DFT results

formula & case & theory & remark & Bader charge of Y (ground state) [e] & Bader charge of Y (with the core hole, counting its charge) [e] & range of the initial-state Y 3d5/2 shifts over the like atoms (highest less lowest) [eV] \\
\hline
hydroxylated bixbyite Y2O3(111) substrate with 3.1 × 10¹⁴ bridging OH groups/cm² & surface Y atom (bonded to 6 O, and to Cl of the adsorbate; 1.5 Å below the adsorbate-free surface's top heavy atom; one of 4 alike) beside reacted HfCl4 (split into Cl3Hf (on O and Y) and Cl (on Y)), coverage 0.52 per nm² & r2SCAN on r2SCAN+rVV10 geometries & other products may be lower & 2.23 & 2.54 & 0.50 \\